DFT results

According to PBEsol, Mn2OSe (#122) (remark: not the ground state; without LO-TO splitting) has an ω_max(Γ) of 416 cm^-1.